{"compound": "strontium gallate (SrGa2O4)", "space_group": "#14", "system": "O self-interstitial (O_i), in the growth that favours it most", "method": "r2SCAN with HSE06 band edges", "remark": "further charges may be stable", "defect formation energy at mid-gap [eV]": 2.17}
{"compound": "BaAgSb (10-11)", "space_group": "#194", "system": "outermost layer half a plane of Ba, subsurface Ag, from the bulk band edges", "method": "HSE06", "electron affinity [eV]": 2.0}
{"compound": "In2Te2Se", "space_group": "#9", "system": "Se-site N (N_Se)", "method": "r2SCAN+rVV10 with HSE06 band edges", "(2+/+) charge transition level above the VBM [eV]": 0.26, "(2+/+) charge transition level below the CBM [eV]": 1.43, "(+/0) charge transition level above the VBM [eV]": 0.37, "(+/0) charge transition level below the CBM [eV]": 1.32, "(0/−) charge transition level above the VBM [eV]": 0.64, "(0/−) charge transition level below the CBM [eV]": 1.04}
{"compound": "ordered MgSe0.8S0.2", "space_group": "#71", "system": "Se-site N (N_Se), site 4j at 0.5 0 0.3, in the growth that favours it most", "method": "r2SCAN with HSE06 band edges", "remark": "further charges may be stable", "E_f(q = +1, EF = E_VBM) [eV]": 3.11, "E_f(q = 0, EF = E_VBM) [eV]": 2.38, "E_f(q = -1, EF = E_VBM) [eV]": 2.56}
{"compound": "C14H14N12O6Zn", "space_group": "#2", "system": "O-site F (F_O), site 2i at 0.31 0.17 0.0, in equilibrium with the phases into which the crystal would decompose", "method": "r2SCAN+rVV10 with HSE06 band edges", "remark": "further charges may be stable", "E_f(q = +1, EF = E_VBM) [eV]": -1.25}
{"compound": "dicobalt boride (Co2B)", "space_group": "#70", "system": "(010) surface plane, outermost layer Co, subsurface Co2B2", "method": "r2SCAN", "directionally averaged tensile surface stress [N/m]": 1.1}
{"compound": "Cd2SnSiP4", "space_group": "#82", "system": "Sn-site Al (Al_Sn)", "method": "r2SCAN with HSE06 band edges", "(+/0) charge transition level above the VBM [eV]": 0.01, "(+/0) charge transition level below the CBM [eV]": 1.94, "(0/−) charge transition level above the VBM [eV]": 0.03, "(0/−) charge transition level below the CBM [eV]": 1.92}
{"compound": "Sr8Bi4OF2", "space_group": "I4/mmm", "system": "(101) surface, ending in half a plane of SrO over Sr", "method": "r2SCAN+rVV10", "energy of occupied surface states above the valence band maximum [eV]": 0.16, "unoccupied surface-state depth (Ec − Ess) [eV]": 0.30, "directionally averaged tensile surface stress [N/m]": 0.2}
{"compound": "YNiSb", "space_group": "F-43m", "system": "C on Sb's site, in the growth that favours it most", "method": "r2SCAN with HSE06 band edges", "E_f(q = +2, EF = E_VBM) [eV]": 3.72, "E_f(q = -1, EF = E_VBM) [eV]": 4.20}
{"compound": "Hf3AlN", "space_group": "#63", "system": "dilute Cu solute", "method": "r2SCAN", "remark": "it replaces Al; with a chemical potential of -1.05 eV for the replaced atom", "heat of solution ΔH_sol from the pure element [eV]": -0.27}
{"compound": "Y2NiAs2 (10-14)", "space_group": "#194", "system": "outermost layer As, subsurface Y", "method": "r2SCAN", "specific surface energy [J m⁻²]": 1.2}
{"compound": "Li7NbO6", "space_group": "#146", "system": "Li self-interstitial (Li_i)", "method": "r2SCAN with HSE06 band edges", "remark": "further charges may be stable; The perfect crystal gains by a distortion that a defect or a carrier set off in another calculation, so it is probably unstable at 0 K, and these numbers are for the undistorted form", "zero-phonon line for hole capture in charge state 0 [eV]": 4.03, "relaxation energy for hole capture in charge state 0 [eV]": 1.07, "⟨ħω⟩ (h⁺ capture, initial q = 0) [meV]": 85, "lower bound on the electron–phonon coupling strength (Huang–Rhys S) for hole capture at defect charge 0": 12.7, "classical activation energy for non-radiative capture of a hole by the defect with charge 0 [eV]": 2.03, "peak emission energy Eem for hole capture at charge 0 (if radiative) [eV]": 2.95}